Simulation summary

At the DFT-PBEsol level, Al4AgNi3(110) [P4/mmm, No. 123] (t_film = 4.1 Å) (remark: doubtful) shows a density of states within about 0.2 eV of the Fermi energy of 0.464 states/eV per atom. At the r2SCAN+D3(BJ)-ATM+SOC level, a silver substitutional on tantalum in tantalum monoarsenide [I4_1md, No. 109] (site fraction 1/18) (remark: doubtful: it includes the strain energy of another functional's geometry) shows a substitution energy E_sub of 3.59 eV.